Simulation summary

compound & symmetry & case & method & remark & result & experiment \\
\hline
1T-niobium disulfide & - & Se$_{S}$ center, 12.5% Se & r2SCAN+D3(BJ) & - & unit cell dimension a 3.383 Å; length of lattice vector c 5.944 Å; average distance from the dopant site to its 3 nearest neighbors 2.600 Å; volume change per atom 2.001 % & - \\
YSc2 & P-3m1 & Zr substituting for Y, 1 in 9 & WC & - & average DOS within approximately ±0.4 eV of the Fermi level 1.752 states/eV per atom & - \\
trigonal InAlSbAs (11-20) surface & No. 156 & 13.0 Å film & DFT (r2SCAN) & - & ionisation energy 5.14 eV & - \\
trigonal TiVMo$_{2}$N$_{4}$ (11-20) surface & No. 156 & 5.6 Å film & r2SCAN+SOC & - & WF 3.80 eV & - \\
triclinic AgCu$_{3}$In (001) surface & No. 2 & 12.1 Å film & HSEsol & - & average DOS within approximately ±0.2 eV of the Fermi level 0.300 states/eV per atom & - \\
Sc4Co2Au & R-3m & (0001) surface, 7.1 Å film & DFT (LDA) & - & WF 2.94 eV & - \\
chalcopyrite silver indium sulfide & - & Zr$_{In}$ center, 25% Zr & DFT (LDA) & doubtful: the moment doesn't fit the electron count, so bands are partly filled on this k-mesh & net spin magnetic moment per cell 0.512 Bohr magnetons; maximum spin magnetic moment on a single atom 0.324 Bohr magnetons & - \\
cubic Ba$_{2}$OsInO$_{6}$ & No. 225 & K$_{Ba}$ center, 1 in 6 & DFT-PBEsol & not the ground state & net spin magnetic moment per cell 8 Bohr magnetons; maximum spin magnetic moment on a single atom 1.347 Bohr magnetons & - \\
hexagonal PbCdSe$_{2}$ (10-10) surface & No. 186 & 7.3 Å film & DFT (r2SCAN) & - & surface energy γ 0.16 J/m^2 & - \\
trigonal Sr$_{2}$Ag$_{3}$In$_{6}$ & No. 157 & neutral Vac$_{Sr}$ center, 33-atom cell & DFT (r2SCAN) & - & average outward relaxation of the first-neighbor shell around the defect -0.022 Å; displacement d$_{max}$ of the most displaced host atom 0.231 Å & - \\
hexagonal Ti$_{4}$SiC$_{2}$Sb & No. 187 & - & SevenNet-0 (machine-learned potential) & - & elastic constant C$_{44}$ 67.31 GPa; Poisson's ratio (Voigt–Reuss–Hill average) 0.324; speed of sound (longitudinal, polycrystalline) 6.387 km/s; transverse wave speed c$_{T}$ in a polycrystalline solid 3.262 km/s; elastic Debye temperature θ$_{D}$ 450.2 K & - \\
Ag5Al2 & R-3m & - & MACE-MPA-0 (machine-learned potential) & - & mean atomic volume 17.3 Å³/atom & - \\
hexagonal TiNbMo$_{2}$N$_{4}$ (11-20) surface & No. 187 & 4.3 Å film & DFT (r2SCAN) & - & surface energy γ 2.75 J/m^2 & - \\
tetragonal Fe$_{4}$Ni$_{5}$ (100) surface & No. 139 & 15.0 Å film & DFT-PBEsol & - & surface energy γ 2.77 J/m^2 & - \\
monoclinic SrY$_{2}$Ag$_{2}$Al$_{7}$ & No. 12 & neutral Vac$_{Ag}$ center, 36-atom cell & DFT (r2SCAN) & - & average DOS within approximately ±0.4 eV of the Fermi level 0.408 states/eV per atom & - \\
tetragonal SrMnRhGe$_{2}$ (100) surface & No. 119 & 8.2 Å film & hybrid DFT (HSE06) & - & WF 3.61 eV & - \\
hexagonal close-packed nickel (11-20) surface & - & 4.9 Å film & DFT-PBEsol & - & WF 4.55 eV & Ni (Fm-3m): work function 5.01 eV (outgassed surface, photoelectric threshold) \\
tetragonal Sc$_{4}$BBi$_{2}$ & No. 139 & - & SevenNet-l3i5 (machine-learned potential) & - & mean atomic volume 23.3 Å³/atom & - \\
tetragonal Ta$_{3}$Ge$_{2}$ (100) surface & No. 127 & 3.4 Å film & DFT-PBEsol & - & surface energy γ 2.53 J/m^2 & - \\
TlCdSb & - & (010) film, about 10 Å thick & DFT (r2SCAN) & - & electron affinity 3.73 eV & - \\
tetragonal Ta$_{2}$WC$_{3}$ (001) surface & No. 139 & 13.2 Å film & DFT (LDA) & doubtful: it includes the strain energy of another functional's geometry & surface energy γ 1.74 J/m^2 & - \\
B2 PdCu & Pm-3m & Si substituting for Pd, 1 in 16 & optPBE-vdW & - & average DOS within approximately ±0.4 eV of the Fermi level 0.567 states/eV per atom & - \\
monoclinic CaPdAs$_{2}$ & No. 11 & Ga$_{As}$ center (4-fold site), 1 in 16 & DFT-PBEsol & - & average DOS within approximately ±0.4 eV of the Fermi level 0.348 states/eV per atom & - \\
monoclinic Ba$_{2}$VO$_{4}$ & No. 14 & Se$_{O}$ center (site 3 of 4), 1 in 16 & DFT-PBEsol & - & substitutional energy 3.01 eV & - \\
tetragonal Co$_{2}$HfSi$_{2}$ & No. 139 & Bi$_{Hf}$ center, 1 in 5 & DFT (LDA) & - & average DOS within approximately ±0.4 eV of the Fermi level 0.591 states/eV per atom & - \\
orthorhombic TaWMo$_{2}$ (010) surface & No. 44 & 9.0 Å film & hybrid DFT (HSE06) & - & average DOS within approximately ±0.2 eV of the Fermi level 0.549 states/eV per atom & - \\
tetragonal Rh$_{2}$PtAl & No. 119 & neutral Al$_{Pt}$ center, 32-atom cell & hybrid DFT (HSE06) & - & average DOS within approximately ±0.4 eV of the Fermi level 0.590 states/eV per atom & - \\
triclinic Co$_{2}$Pt$_{3}$NiCu$_{2}$ & No. 2 & - & DFT-PBEsol & - & average DOS within approximately ±0.4 eV of the Fermi level 0.890 states/eV per atom; electron spin polarization in an energy window around E$_{F}$ -51.22 %; maximum spin magnetic moment on a single atom 1.879 Bohr magnetons & - \\
rhombohedral KRhF$_{6}$ & No. 148 & - & SevenNet-l3i5 (machine-learned potential) & - & enthalpy of formation -1.89 eV/atom & - \\
tetragonal NbRu$_{5}$Si$_{4}$ (101) surface & No. 123 & 8.6 Å film & hybrid DFT (HSE06) & doubtful: it includes the strain energy of another functional's geometry & surface energy γ 2.88 J/m^2 & - \\
hexagonal SnZnTe$_{2}$ & No. 186 & - & HISS & - & theoretical direct band gap 0.947 eV & - \\
tetragonal ScNi$_{2}$Cu$_{4}$ & No. 139 & - & PET-OMat-S (machine-learned potential) & - & elastic constant C$_{44}$ 40.72 GPa; Poisson's ratio (Voigt–Reuss–Hill average) 0.347; speed of sound (longitudinal, polycrystalline) 5.114 km/s; transverse wave speed c$_{T}$ in a polycrystalline solid 2.474 km/s; elastic Debye temperature θ$_{D}$ 353.1 K & - \\